WCa<sub>2</sub>SrO<sub>6</sub> [R3, no. 146], compare: mixture
functional: RPBE
volume V from the Hammer–Hansen–Nørskov functional (RPBE): 14.43 Å^3/atom
RPBE enthalpy of formation ΔH<sub>f</sub> at 0 K: -2.616 eV per atom